DFT results

tetragonal BaSrTi2O6(110) [perovskite (100)]/cubic BaSnO3(100) stack | r2SCAN+rVV10 | work of separation 2.87 J/m² | shortest distance across 2.04 Å | interface dipole -2.06 eV
Fm-3m KI(100) on Pnna GeAsSe(001) | r2SCAN+rVV10 | work of separation 0.215 J/m² | shortest distance across 3.77 Å | interface dipole -0.133 eV
cubic LaS(100)/rhombohedral Ni3S2(10-11) stack | r2SCAN+rVV10 | work of separation 1.97 J/m² | shortest distance across 2.91 Å | contact potential -2.57 eV
cubic BaNbO3(110)/rhombohedral BaGeF6(01-12) stack | r2SCAN+rVV10 (remark: this method failed a lab check: work of separation) | work of separation 1.13 J/m²
cubic SrF2(111)/orthorhombic K2S3(110) stack | r2SCAN+rVV10 | work of separation 0.261 J/m² | shortest distance across 2.53 Å | interface dipole 0.0390 eV
hexagonal TaS2(0001)/cubic La(111) stack | r2SCAN+rVV10 | work of separation 2.71 J/m² | shortest distance across 2.80 Å | contact potential 2.68 eV
cubic Al(111)/tetragonal CuAlS2(101) stack | r2SCAN+rVV10 (remark: this method failed a lab check: work of separation) | work of separation 1.00 J/m²
V(110)/La2SiO5(−101) | r2SCAN+rVV10 (remark: this method failed a lab check: a work of adhesion's change between two substrates) | work of separation 1.69 J/m² | work of adhesion (at most twice the metal's surface energy) 1.69 J/m² | contact angle 115 degrees
cubic NaCl(100)/orthorhombic La3TaO7(100) stack | r2SCAN+rVV10 | work of separation 0.833 J/m² | shortest distance across 2.21 Å | interface dipole 2.69 eV
cubic K(110)/hexagonal TaB2(10-11) stack | r2SCAN+rVV10 | work of separation 1.01 J/m² | shortest distance across 2.93 Å | contact potential -2.07 eV
Fm-3m RbCl(100) on I4/mmm Na2HgO2(001) | r2SCAN+rVV10 | work of separation 0.264 J/m² | shortest distance across 2.98 Å | interface dipole 0.294 eV
I41/a SrAu2O4(112) on P63mc CdSe(10-10) | r2SCAN+rVV10 | work of separation 1.46 J/m² | shortest distance across 2.09 Å | interface dipole 0.247 eV
cubic NaCl(100)/trigonal CaZn2As2(10-11) stack | r2SCAN+rVV10 | work of separation 0.410 J/m² | shortest distance across 2.66 Å | interface dipole -1.03 eV
cubic CsF(100)/cubic PbS(100) stack, coincidence cell 2 | r2SCAN+rVV10 | work of separation 0.295 J/m² | shortest distance across 2.38 Å | interface dipole -0.954 eV
P42/mnm SnO2(101) on C2/m Ga2O3(100) | r2SCAN+rVV10 | work of separation 1.26 J/m² | shortest distance across 1.89 Å | interface dipole 0.826 eV
Fm-3m InTe(100) on P42/nmc ZrO2(100), fit 3 | r2SCAN+rVV10 (remark: this method failed a lab check: work of separation) | work of separation 0.609 J/m²
hexagonal Be(10-10)/cubic ZnS(110) stack | r2SCAN+rVV10 (remark: this method failed a lab check: work of separation) | work of separation 0.926 J/m²
hexagonal Ti3Al(0001)/trigonal CaO2H2(0001) stack | r2SCAN+rVV10 (remark: this method failed a lab check: work of separation) | work of separation 0.703 J/m²
cubic BaO(100)/orthorhombic BaSi2O5(100) stack | r2SCAN+rVV10 | work of separation 0.565 J/m² | shortest distance across 2.57 Å | interface dipole 0.229 eV
Fm-3m Pt(100) on P-6m2 WC(10-10), fit 3 | r2SCAN+rVV10 | work of separation 5.53 J/m² | shortest distance across 2.16 Å | contact potential 0.279 eV
cubic NaF(100)/tetragonal Rb2HgO2(001) stack | r2SCAN+rVV10 | work of separation 0.222 J/m² | shortest distance across 2.80 Å | interface dipole 0.527 eV
cubic InAs(110)/rhombohedral CaSnO3(01-12) stack | r2SCAN+rVV10 | work of separation 0.665 J/m² | shortest distance across 2.19 Å | interface dipole 0.897 eV
cubic KMgF3(110)/orthorhombic GdScO3(001) stack, coincidence cell 2 | r2SCAN+rVV10 | work of separation 2.16 J/m² | shortest distance across 2.01 Å
cubic BaF2(110)/monoclinic SrBi2O4(100) stack | r2SCAN+rVV10 | work of separation 0.430 J/m² | shortest distance across 2.96 Å | interface dipole -0.336 eV
W(110) [Im-3m]/cubic HfC(100) stack | r2SCAN+rVV10 | work of separation 3.59 J/m² | shortest distance across 2.20 Å | contact potential 0.638 eV
W(110) [Im-3m]/cubic BAs(111)A stack, coincidence cell 4 | r2SCAN+rVV10 (remark: this method failed a lab check: work of separation) | work of separation 3.55 J/m²
orthorhombic AlGaN2(100) [wurtzite (11-20)]/tetragonal ZrO2(100) stack | r2SCAN+rVV10 | work of separation 1.86 J/m² | shortest distance across 1.78 Å | interface dipole 1.52 eV
cubic LiZnN(110)/orthorhombic MgB7(010) stack | r2SCAN+rVV10 | work of separation 2.55 J/m² | shortest distance across 1.49 Å | interface dipole -0.0809 eV
P4/mbm Hf3Si2(110) on C2/m MgV2O6(201) | r2SCAN+rVV10 (remark: this method failed a lab check: work of separation) | work of separation 4.86 J/m²
tetragonal WO3(001)/tetragonal AgTcO4(001) stack | r2SCAN+rVV10 | work of separation 0.635 J/m² | shortest distance across 2.22 Å | interface dipole 0.737 eV
cubic TmTl(100)/cubic MnSe(100) stack | r2SCAN+rVV10 (remark: this method failed a lab check: work of separation) | work of separation 2.03 J/m²
cubic Ag(100)/hexagonal AlN(10-10) stack | r2SCAN+rVV10 (remark: this method failed a lab check: work of separation) | work of separation 1.47 J/m²